[r²SCAN] LaRh5As2 (Immm): interband ε2 (3 eV) = 14, interband ε2 (5 eV) = 7.6